First-principles data

| Formula | System | Functional | Remark | Quadrupole coupling C_Q of ¹⁷O [MHz] |
|---|---|---|---|---|
| indium gallium oxide (amorphous, 1 In per 5 Ga) | O atom (bonded to 3 In at 2.06 to 2.09 Å), quenched structure 1, no defects | LAK on r²SCAN geometries | such values missed their lab check; a learned potential made the glass | 5.31 |